When Y2AlSi2 (Immm) (-1% biaxial strain in the (001) plane) is calculated with SCAN+rVV10, the density of states within about 0.2 eV of the Fermi level is 0.435 states/eV per atom.
We ran vdW-DF3-opt1 on MoAs2 (C2/m) and found that its density of states within about 0.2 eV of the Fermi level is 0.377 states/eV per atom.
When BaAuCdGe2 (barium gold cadmium germanide) (I-4m2) is calculated with LAK, the density of states within about 0.2 eV of the Fermi level is 0.266 states/eV per atom.
We ran HSE06 on D019 MoIr3 (-0.75% biaxial strain in the (0001) plane) and found that its density of states within about 0.2 eV of the Fermi level is 0.406 states/eV per atom, its energy relative to the unstrained cell is 4.180 meV/atom and its mean in-plane stress, positive in tension is -6.445 GPa.
We ran WC on D022 Pd3In and found that its density of states within about 0.2 eV of the Fermi level is 0.436 states/eV per atom and its mean Fermi velocity is 6.059 10⁵ m/s.
When LaCo2Ge2 (lanthanum cobalt germanide) (I4/mmm) is calculated with r2SCAN+SOC, the density of states within about 0.2 eV of the Fermi level is 0.693 states/eV per atom.
We ran LDA on α-zirconium monosilicide (Pnma) and found that its density of states within about 0.2 eV of the Fermi level is 0.254 states/eV per atom and its energy relative to the Cmcm structure is 0.91 meV/atom.
When CuAsTe (P-3m1) is calculated with r2SCAN+SOC, the density of states within about 0.2 eV of the Fermi level is 0.314 states/eV per atom.
When BaAuO2 (barium gold oxide) (P63/mmc) (+2.25% shear strain between [0001] and [11-20]) is calculated with HSE06, the density of states within about 0.2 eV of the Fermi level is 1.414 states/eV per atom, the energy relative to the unstrained cell is 0.296 meV/atom and the shear stress is 0.179 GPa.
When Nb (columbium) (Fd-3m) is calculated with TPSS, the density of states within about 0.2 eV of the Fermi level is 1.017 states/eV per atom.
When EuMn2P2 (P-3m1) (on the lattice of EuMn2As2) is calculated with vdW-DF-cx+U, the density of states within about 0.2 eV of the Fermi level is 0.715 states/eV per atom, the spin polarisation near the Fermi level is 6.34 % and the largest spin moment on one atom is 6.694 μB.
We ran PBEsol on the Ta-Mo compound TaMo8 (I4/mmm) (+1.5% shear strain between [001] and [100]) and found that its density of states within about 0.2 eV of the Fermi level is 0.519 states/eV per atom, its energy relative to the unstrained cell is 1.092 meV/atom and its shear stress is 1.542 GPa.
We ran r²SCAN on the Fe-Pd-Ni compound Fe2Pd3Ni (C2/m) and found that its density of states within about 0.2 eV of the Fermi level is 0.700 states/eV per atom, its spin polarisation near the Fermi level is -66.29 % and its largest spin moment on one atom is 3.450 μB.
We ran TM on the Hf-Pd-Zn compound HfPdZn2 (F-43m) and found that its density of states within about 0.2 eV of the Fermi level is 0.389 states/eV per atom and its mean Fermi velocity is 4.786 10⁵ m/s.
We ran PBEsol+SOC on the Hf-Ru-Cd compound HfRu2Cd (P4/mmm) and found that its density of states within about 0.2 eV of the Fermi level is 1.046 states/eV per atom, its largest spin moment on one atom is 0.269 μB and its largest orbital moment on one atom, in size is 0.022 μB.
We ran r2SCAN+SOC on the Ca-Lu-Zn compound CaLuZn (I4mm) (on the lattice of CaLaZn) and found that its density of states within about 0.2 eV of the Fermi level is 0.769 states/eV per atom and its mean Fermi velocity is 3.884 10⁵ m/s.
We ran WC on Mn2As (dimanganese arsenide) (P4/nmm) and found that its density of states within about 0.2 eV of the Fermi level is 1.005 states/eV per atom, its spin polarisation near the Fermi level is -29.85 % and its largest spin moment on one atom is 3.455 μB. Experiment gives it an ordered moment of 3.5 μB (Cu2Sb (C38) type, for Mn, 298 K, B site, neutron diffraction).
We ran rev-vdW-DF2 on Mg2CdN2 (magnesium cadmium nitride) (I4/mmm) and found that its density of states within about 0.2 eV of the Fermi level is 0.208 states/eV per atom.
We ran LDA on the Ta-Al compound TaAl (P4/nmm) (on the lattice of WAl) and found that its density of states within about 0.2 eV of the Fermi level is 0.747 states/eV per atom and its mean Fermi velocity is 4.492 10⁵ m/s.
We ran AM05 on the Ru-Rh-Pt-Al compound RuRhPtAl3 (Amm2) (+3% biaxial strain in the (001) plane, other dimensions held) and found that its density of states within about 0.2 eV of the Fermi level is 0.248 states/eV per atom.
When the Ca-Mg-Au-Al compound CaMgAuAl (Cmc21) is calculated with HSEsol, the density of states within about 0.2 eV of the Fermi level is 0.376 states/eV per atom.
We ran r²SCAN on the Ta-Rh compound Ta3Rh (Pm-3n) and found that its density of states within about 0.2 eV of the Fermi level is 0.438 states/eV per atom.
When BaPdCuAl (R3m) is calculated with r²SCAN, the density of states within about 0.2 eV of the Fermi level is 0.554 states/eV per atom, the mean Fermi velocity is 5.318 10⁵ m/s, the Drude plasma energy (mean over directions) is 4.758 eV, the Drude plasma energy (in the basal plane) is 5.608 eV, the Drude plasma energy (along c) is 2.242 eV and the resistivity times mean free path, ρλ (mean over directions) is 15.40 10⁻¹⁶ Ω m².
We ran r2SCAN+D3(BJ)-ATM on Pd5ZnAs (palladium zinc arsenide) (P4/mmm) and found that its density of states within about 0.2 eV of the Fermi level is 0.341 states/eV per atom.
When Hf2ZrN (hafnium zirconium nitride) (Cmmm) is calculated with HSE06, the density of states within about 0.2 eV of the Fermi level is 0.312 states/eV per atom, the mean Fermi velocity is 5.144 10⁵ m/s, the shear modulus (Hill average) is 81.45 GPa, the Young's modulus (Hill average) is 206.0 GPa, the Poisson's ratio (Hill average) is 0.264 and the longitudinal speed of sound in a polycrystal is 4.845 km/s.
We ran r²SCAN on the Mg-Ir compound MgIr3 (Imm2) (-2.25% biaxial strain in the (001) plane) and found that its density of states within about 0.2 eV of the Fermi level is 0.429 states/eV per atom, its mean Fermi velocity is 6.054 10⁵ m/s, its energy relative to the unstrained cell is 24.44 meV/atom and its mean in-plane stress, positive in tension is -12.66 GPa.
When the Zr-Ag-Pd-Al compound Zr3Ag2PdAl3 (P-62m) is calculated with LDA, the density of states within about 0.2 eV of the Fermi level is 0.525 states/eV per atom.
When the Ru-Rh compound Ru7Rh (Fm-3m) is calculated with WC, the density of states within about 0.2 eV of the Fermi level is 1.016 states/eV per atom.
When GeSbS3 (R3m) is calculated with r2SCAN+rVV10, the density of states within about 0.2 eV of the Fermi level is 0.555 states/eV per atom, the shear modulus (Hill average) is 13.05 GPa, the Young's modulus (Hill average) is 35.28 GPa, the elastic constant C11 is 81.85 GPa, the elastic constant C12 is 51.67 GPa and the elastic constant C13 is 21.25 GPa.
We ran r²SCAN on SrIrCoSi2 (strontium iridium cobalt silicide) (I-4m2) and found that its density of states within about 0.2 eV of the Fermi level is 0.285 states/eV per atom, its Drude plasma energy (mean over directions) is 3.890 eV, its Drude plasma energy (in the basal plane) is 3.426 eV, its Drude plasma energy (along c) is 4.682 eV, its resistivity times mean free path, ρλ (mean over directions) is 20.38 10⁻¹⁶ Ω m² and its resistivity times mean free path, ρλ (in the basal plane) is 23.71 10⁻¹⁶ Ω m².
We ran HSE06 on inverse Heusler Mn2FeAl (F-43m) (on the lattice of Mn2FeGa) and found that its density of states within about 0.2 eV of the Fermi level is 0.380 states/eV per atom, its spin polarisation near the Fermi level is -40.12 % and its largest spin moment on one atom is 4.314 μB.
We ran HSE06 on the Zr-Ag compound ZrAg5 (Cmmm) and found that its density of states within about 0.2 eV of the Fermi level is 0.552 states/eV per atom.